{"compound": "La2Y2O", "space_group": "No. 123", "system": "neutral point defect v_O, 30-atom cell", "method": "r²SCAN", "density of states within about 0.4 eV of the Fermi level [states/eV per atom]": 0.997}